| Compound | Symmetry | Case | Theory | Remark | Result |
|---|---|---|---|---|---|
| TiI* to Ti* + I* step over Al-terminated Al₃Ti(110) pre-covered by C at 10.7 per nm² | - | slab area 1.4 × 10⁻¹⁴ cm² per cell | r2SCAN+rVV10//rev-vdW-DF2 | the same calculation in rev-vdW-DF2 missed its lab check on clean surfaces' barriers; the layer has a lower arrangement that the search missed; the surface itself rearranges; may include a further rebuilding of the surface | transition-state energy relative to that on the clean surface, both referenced to the gas phase -2.86 eV |
| tantalum aluminum carbide Ta₂AlC | P6₃/mmc, hexagonal | Mg diffusion via vacancies, substitutional on the Al site, paired with V_Al | r2SCAN meta-GGA | not checked against measurements; activation energies built on it missed their lab check | E_m in the (001) plane 0.87 eV; energy of the highest solute–vacancy exchange transition state above the lowest-energy solute–vacancy pair 0.87 eV |